r2SCAN gives Ir₄PdB₄ [P-1] a C_abs/V of a small sphere in water (400–700 nm) of 14 μm²/μm³ and a C_abs/V of a small sphere in water (700–1350 nm) of 6.0 μm²/μm³.